SCAN+rVV10 run on monoclinic ZrTaSn₂S₈ (space group No. 10), biaxial ε∥ = -1.2%, (100) plane finished: mean atomic volume = 22.3 Å^3/atom
DFT-HSE06 run on monoclinic La₄AsP₂Se (space group No. 10) finished: theoretical energy gap = 0.00 eV
r2SCAN+SOC run on beta-TaNO finished: average electron effective mass = 0.90 m_0
DFT-r2SCAN run on RbInP (space group C2/m) finished: formation energy per atom = -0.52 eV per atom